Computed values

As2 La1 Pt2 Sr1(11-20) in P-3m1, thickness t = 4.3 Å; HSE (remark: doubtful: it includes the strain energy of another functional's geometry); γ<sub>surf</sub> 1.00 J/m^2
Cs2 I3 K1(11-20) in P-3m1, thickness t = 5.2 Å; HSE12s (remark: doubtful: it includes the strain energy of another functional's geometry); γ<sub>surf</sub> 0.13 J/m^2
Au1 Ge2 In3 Sr3(10-10) in P-62m, thickness t = 13.0 Å; vdW-DF3-opt2 (remark: doubtful: it includes the strain energy of another functional's geometry); γ<sub>surf</sub> 0.84 J/m^2
Ag1 Nb1 Rb2 S4(010) in Fddd, thickness t = 10.1 Å; rev-vdW-DF2 (remark: doubtful: it includes the strain energy of another functional's geometry); γ<sub>surf</sub> 0.32 J/m^2
ordered Cd<sub>0.25</sub>Zn<sub>0.75</sub>S(11-20) in R3m, thickness t = 5.8 Å; HSE; γ<sub>surf</sub> 0.42 J/m^2
O4 Pt1 Sn1(100) in Cmmm, thickness t = 6.5 Å; SevenNet-0 (machine-learned potential); γ<sub>surf</sub> 0.82 J/m^2
Li1 Se2 V1(11-20) in R3m, thickness t = 13.4 Å; HSE; γ<sub>surf</sub> 0.61 J/m^2
Br1 F3 Pd1 Rb2(110) in Amm2, thickness t = 9.0 Å; SevenNet-0 (machine-learned potential) (remark: doubtful: the cells may differ in a second way, such as a distortion that only some of them made, so their differences needn't come from the stated change); γ<sub>surf</sub> 0.21 J/m^2